First-principles data

Within HSE06 on r2SCAN geometries, an In atom (bonded to 6 O; 3.69 Å from the defect) at interstitial H (charge -1; as a hydroxyl; nearest metals In at 2.7 Å, In at 2.9 Å, In at 2.9 Å, In at 3.0 Å and In at 3.2 Å) in In$_2$O$_3$ (amorphous) (remark: such values missed their lab check, which had only other elements; a learned potential made the glass; the structure isn't a minimum in HSE06; it may ionize in a larger cell; metals trap two of the electrons, and in HSE06 such forms are almost never as stable as charge +1; includes a lasting rearrangement of the glass) is found to have a ¹¹⁵In nuclear quadrupole coupling constant (C_Q) of 327 MHz.

An In atom (bonded to 6 O at 2.05 to 2.54 Å) in amorphous In-Ga oxide (In:Ga = 1:1) (defect-free, quenched sample 1) was studied in r2SCAN (remark: such values missed their lab check, which had only other elements; a learned potential made the glass), where its ¹¹⁵In nuclear quadrupole coupling constant (C_Q) equals 291 MHz and its quadrupolar asymmetry equals 0.39.

An In atom (bonded to 6 O; 3.38 Å from the defect) at an O vacancy holding one H (charge +1; as H on metal; the missing O was bonded to 1 In, 1 Ga and 1 Zn; nearest metals In at 1.9 Å, Ga at 2.3 Å, Zn at 2.4 Å, In at 2.8 Å and In at 3.4 Å) in amorphous InGaZnO4 was studied in r2SCAN (remark: such values missed their lab check, which had only other elements; a learned potential made the glass), where its ¹¹⁵In nuclear quadrupole coupling constant (C_Q) equals -207 MHz and its quadrupolar asymmetry equals 0.48.

Within r2SCAN, an In atom (with a share of the trapped electrons; neighbours O at 2.10, 2.21 and 2.23 Å; nearest metal Zn at 2.60 Å; 4.26 Å from the defect) at interstitial H (charge -1; as a hydroxyl; nearest metals Zn at 2.3 Å, Zn at 2.3 Å, Zn at 2.6 Å, Zn at 2.7 Å and Zn at 2.9 Å) in a-In-Zn-O (cation ratio In:Zn = 1:5) (remark: such values missed their lab check, which had only other elements; a learned potential made the glass; it may ionize in a larger cell; metals trap two of the electrons, and in HSE06 such forms are almost never as stable as charge +1) is found to have a ¹¹⁵In nuclear quadrupole coupling constant (C_Q) of -280 MHz and a quadrupolar asymmetry of 0.33.

Within r2SCAN, an In atom (bonded to 6 O; 2.77 Å from the defect) (the higher in coupling of 2 such) at interstitial H (charge -1; as a hydroxyl; nearest metals Zn at 2.4 Å, Zn at 2.6 Å, Ga at 2.7 Å, In at 2.8 Å and In at 2.8 Å) in amorphous oxide with a metal composition of In:Ga:Zn = 4:2:3 (remark: such values missed their lab check, which had only other elements; a learned potential made the glass; metals trap two of the electrons, and in HSE06 such forms are almost never as stable as charge +1) is found to have a ¹¹⁵In nuclear quadrupole coupling constant (C_Q) of 125 MHz and a quadrupolar asymmetry of 0.77.

An In atom (bonded to 6 O at 2.07 to 2.39 Å) in amorphous oxide with a metal composition of In:Ga:Zn = 3:1:2 (defect-free, melt-quenched sample 5) was studied in r2SCAN with semicore states (remark: such values missed their lab check, which had only other elements; a learned potential made the glass), where its ¹¹⁵In nuclear quadrupole coupling constant (C_Q) equals -242 MHz.

An In atom (bonded to 6 O; 2.58 Å from the defect) at interstitial H (charge +1; as a hydroxyl; nearest metals Zn at 2.2 Å, Zn at 2.5 Å, In at 2.6 Å, In at 2.7 Å and Ga at 2.9 Å) in amorphous oxide with a metal composition of In:Ga:Zn = 5:1:6 was studied in HSE06 on r2SCAN geometries (remark: such values missed their lab check, which had only other elements; a learned potential made the glass), where its ¹¹⁵In nuclear quadrupole coupling constant (C_Q) equals -197 MHz.

Within r2SCAN, an In atom (with a share of the trapped electrons; neighbours O at 2.07, 2.09 and 2.27 Å; nearest metal Zn at 2.45 Å; 4.27 Å from the defect) at interstitial H (charge -1; as a hydroxyl; nearest metals Ga at 2.5 Å, Zn at 2.6 Å, Zn at 2.6 Å, In at 2.6 Å and Zn at 2.7 Å) in amorphous oxide with a metal composition of In:Ga:Zn = 1:1:4 (remark: such values missed their lab check, which had only other elements; a learned potential made the glass; it may ionize in a larger cell; metals trap two of the electrons, and in HSE06 such forms are almost never as stable as charge +1) is found to have a ¹¹⁵In nuclear quadrupole coupling constant (C_Q) of -469 MHz and a quadrupolar asymmetry of 0.68.

An In atom (with a share of the trapped electrons; neighbours O at 2.14, 2.20 and 2.23 Å; nearest metal Ga at 2.60 Å; 2.33 Å from the defect) at an O vacancy holding one H (charge -1; as H on metal; the missing O was bonded to 1 In, 1 Ga and 1 Zn; nearest metals Zn at 1.8 Å, In at 2.3 Å, Ga at 2.8 Å, Zn at 3.2 Å and Ga at 3.5 Å) in amorphous oxide with a metal composition of In:Ga:Zn = 1:3:2 was studied in r2SCAN (remark: such values missed their lab check, which had only other elements; a learned potential made the glass; metals trap two of the electrons, and in HSE06 such forms are almost never as stable as charge +1; includes a lasting rearrangement of the glass), where its ¹¹⁵In nuclear quadrupole coupling constant (C_Q) equals -472 MHz and its quadrupolar asymmetry equals 0.03.

Within LAK on r2SCAN geometries, an In atom (bonded to 5 O; 3.99 Å from the defect) at interstitial H (charge +1; as a hydroxyl; nearest metals Ga at 2.5 Å, Zn at 2.6 Å, In at 2.7 Å, In at 2.9 Å and In at 3.1 Å) in amorphous In-Ga-Zn oxide (In:Ga:Zn = 3:1:1) (remark: such values missed their lab check, which had only other elements; a learned potential made the glass) is found to have a ¹¹⁵In nuclear quadrupole coupling constant (C_Q) of 311 MHz.

An In atom (neighbours O at 2.12, 2.15, 2.15 and 2.26 Å; H at 1.79 Å; nearest metal Ga at 3.08 Å; 1.79 Å from the defect) at an O vacancy holding one H (charge +1; as H on metal; the missing O was bonded to 4 In; nearest metals In at 2.0 Å, In at 2.3 Å, In at 2.6 Å, In at 2.6 Å and In at 3.5 Å) in amorphous oxide with a metal composition of In:Ga:Zn = 4:1:1 was studied in r2SCAN (remark: such values missed their lab check, which had only other elements; a learned potential made the glass), where its ¹¹⁵In nuclear quadrupole coupling constant (C_Q) equals 388 MHz and its quadrupolar asymmetry equals 0.67.

An In atom (bonded to 6 O; 3.12 Å from the defect) at interstitial H (charge -1; as H on metal; nearest metals Zn at 1.7 Å, Zn at 1.8 Å, In at 2.8 Å, Zn at 2.9 Å and Zn at 3.1 Å) in a-In-Zn-O (cation ratio In:Zn = 1:1) was studied in LAK on r2SCAN geometries (remark: such values missed their lab check, which had only other elements; a learned potential made the glass; usually not the lowest form at this charge), where its ¹¹⁵In nuclear quadrupole coupling constant (C_Q) equals 226 MHz.

An In atom (bonded to 5 O; 2.71 Å from the defect) at interstitial H (charge +1; as a hydroxyl; nearest metals In at 2.5 Å, Zn at 2.5 Å, In at 2.7 Å, In at 2.7 Å and Zn at 2.7 Å) in amorphous oxide with a metal composition of In:Ga:Zn = 1:1:2 was studied in LAK on r2SCAN geometries (remark: such values missed their lab check, which had only other elements; a learned potential made the glass), where its ¹¹⁵In nuclear quadrupole coupling constant (C_Q) equals 188 MHz.

An In atom (bonded to 6 O; 2.63 Å from the defect) at interstitial H (charge +1; as a hydroxyl; nearest metals In at 2.4 Å, In at 2.5 Å, In at 2.6 Å, In at 2.8 Å and In at 3.3 Å) in a-In-Zn-O (cation ratio In:Zn = 5:1) was studied in LAK on r2SCAN geometries (remark: such values missed their lab check, which had only other elements; a learned potential made the glass), where its ¹¹⁵In nuclear quadrupole coupling constant (C_Q) equals 294 MHz.

An In atom (with a share of the trapped electrons; neighbours O at 2.11, 2.19, 2.34 and 2.43 Å; H at 2.22 Å; nearest metal Ga at 2.60 Å; 2.13 Å from the defect) at an O vacancy holding one H (charge -1; as H on metal; the missing O was bonded to 1 In, 1 Ga and 1 Zn; nearest metals Ga at 1.7 Å, In at 2.1 Å, Zn at 2.5 Å, Ga at 2.9 Å and Ga at 3.1 Å) in amorphous In-Ga-Zn oxide (In:Ga:Zn = 1:2:1) was studied in LAK on r2SCAN geometries (remark: such values missed their lab check, which had only other elements; a learned potential made the glass; it may ionize in a larger cell; metals trap two of the electrons, and in HSE06 such forms are almost never as stable as charge +1), where its ¹¹⁵In nuclear quadrupole coupling constant (C_Q) equals -382 MHz and its quadrupolar asymmetry equals 0.32.

Within r2SCAN, an In atom (bonded to 6 O at 2.09 to 2.41 Å) in amorphous oxide with a metal composition of In:Ga:Zn = 10:1:1 (defect-free, melt-quenched sample 2) (remark: such values missed their lab check, which had only other elements; a learned potential made the glass) is found to have a ¹¹⁵In nuclear quadrupole coupling constant (C_Q) of 205 MHz and a quadrupolar asymmetry of 0.58.

Within r2SCAN, an In atom (bonded to 6 O; 2.79 Å from the defect) at interstitial H (charge +1; as a hydroxyl; nearest metals In at 2.6 Å, In at 2.8 Å, Ga at 2.8 Å, In at 2.9 Å and Ga at 3.1 Å) in amorphous oxide with a metal composition of In:Ga:Zn = 2:1:1 (remark: such values missed their lab check, which had only other elements; a learned potential made the glass) is found to have a ¹¹⁵In nuclear quadrupole coupling constant (C_Q) of 131 MHz and a quadrupolar asymmetry of 0.45.

Within r2SCAN, an In atom (neighbours O at 2.07, 2.08, 2.11, 2.20, 2.27 and 2.35 Å; nearest metal In at 3.03 Å; 3.05 Å from the defect) at interstitial H (charge +1; as a hydroxyl; nearest metals In at 2.7 Å, In at 2.8 Å, In at 2.9 Å, In at 2.9 Å and In at 3.0 Å) in amorphous oxide with a metal composition of In:Ga:Zn = 2:3:1 (remark: such values missed their lab check, which had only other elements; a learned potential made the glass) is found to have a ¹¹⁵In nuclear quadrupole coupling constant (C_Q) of 191 MHz and a quadrupolar asymmetry of 0.37.

An In atom (bonded to 5 O; 3.75 Å from the defect) at an O vacancy holding one H (charge +1; as H on metal; the missing O was bonded to 2 In and 1 Ga; nearest metals Ga at 1.8 Å, In at 2.6 Å, In at 2.6 Å, Ga at 2.9 Å and In at 3.6 Å) in a-In-Ga-O (cation ratio In:Ga = 3:1) was studied in LAK on r2SCAN geometries (remark: such values missed their lab check, which had only other elements; a learned potential made the glass; the sign means little, as η is near 1), where its ¹¹⁵In nuclear quadrupole coupling constant (C_Q) equals 325 MHz.

Within HSE06 on r2SCAN geometries, an In atom (bonded to 6 O at 2.00 to 2.41 Å) in amorphous oxide with a metal composition of In:Ga:Zn = 3:2:1 (defect-free, melt-quenched sample 1) (remark: such values missed their lab check, which had only other elements; a learned potential made the glass; the sign means little, as η is near 1) is found to have a ¹¹⁵In nuclear quadrupole coupling constant (C_Q) of 169 MHz.

Within HSE06 on r2SCAN geometries, an In atom (bonded to 3 O and 2 H; to 5 O without the defect; 1.86 Å from the defect) at an O vacancy holding two H (charge 0; as two H on metals; the missing O was bonded to 4 In; nearest metals In at 2.3 Å, In at 2.6 Å, In at 2.6 Å, In at 2.8 Å and Zn at 3.0 Å) in a-In-Zn-O (cation ratio In:Zn = 1:2) (remark: such values missed their lab check, which had only other elements; a learned potential made the glass) is found to have a ¹¹⁵In nuclear quadrupole coupling constant (C_Q) of -199 MHz.

Within r2SCAN, an In atom (bonded to 5 O at 2.06 to 2.15 Å) in amorphous In-Ga-Zn oxide (In:Ga:Zn = 2:2:1) (defect-free, quenched sample 5) (remark: such values missed their lab check, which had only other elements; a learned potential made the glass) is found to have a ¹¹⁵In nuclear quadrupole coupling constant (C_Q) of 163 MHz and a quadrupolar asymmetry of 0.58.

An In atom (bonded to 6 O at 2.10 to 2.56 Å) in amorphous In-Ga oxide (In:Ga = 2:1) (defect-free, quenched sample 2) was studied in r2SCAN with semicore states (remark: such values missed their lab check, which had only other elements; a learned potential made the glass), where its ¹¹⁵In nuclear quadrupole coupling constant (C_Q) equals 112 MHz.

An In atom (bonded to 6 O; 2.52 Å from the defect) at interstitial H (charge +1; as a hydroxyl; nearest metals Zn at 2.2 Å, Ga at 2.4 Å, In at 2.5 Å, In at 2.8 Å and In at 2.9 Å) in amorphous In-Ga-Zn oxide (In:Ga:Zn = 5:1:3) was studied in HSE06 on r2SCAN geometries (remark: such values missed their lab check, which had only other elements; a learned potential made the glass), where its ¹¹⁵In nuclear quadrupole coupling constant (C_Q) equals -147 MHz.

Within r2SCAN, an In atom (bonded to 5 O; 3.78 Å from the defect) at interstitial H (charge +1; as a hydroxyl; nearest metals In at 2.5 Å, In at 2.7 Å, In at 2.8 Å, Zn at 2.8 Å and In at 2.9 Å) in amorphous oxide with a metal composition of In:Ga:Zn = 2:1:2 (remark: such values missed their lab check, which had only other elements; a learned potential made the glass; includes a lasting rearrangement of the glass; the sign means little, as η is near 1) is found to have a ¹¹⁵In nuclear quadrupole coupling constant (C_Q) of 226 MHz and a quadrupolar asymmetry of 0.95.